Computed values

* the aqueous cleavage of the Si-O bond of Si(OH)2-O in the ring Si(OH)2O(SiH2O)2 (a cluster model of strained SiO2) by water, 3 further explicit waters, in pure water, associative path: LC-ωPBE-D3(BJ)/SMD//B3LYP-D4 (remark: this method missed its lab check) relative Gibbs energy of the pre-reactive complex (25 °C, separated reactants as zero) 16.3 kJ/mol, first transition-state free energy referenced to the reactants at infinite separation (silicon–oxygen bond formation, 25 °C) 49.8 kJ/mol, free energy of intermediate 1 (adduct) at 25 °C with respect to the separated reactants 45.5 kJ/mol, ΔG of the second intermediate vs. separated reactants (adduct, 25 °C) 81.3 kJ/mol, relative free energy of the product complex (PC) at 25 °C, with the sum of the isolated reactants set to zero 9.9 kJ/mol
* stack of MoSe2, MoSe2 and WSe2 (bottom to top) in AbA BcB AbA stacking, sites lettered from the bottom, anions in capitals, strained to a common lattice: DFT-LDA (remark: not checked against measurements) absolute VBM position (referenced to the vacuum above) -5.122 eV, conduction band edge Ec relative to the vacuum level on the upper side -4.153 eV